Computed values

DFT-PBE run on ZrTi2TaSi4 (Pmmm), at 16 GPa finished: mean atomic volume = 14.4 Å³/atom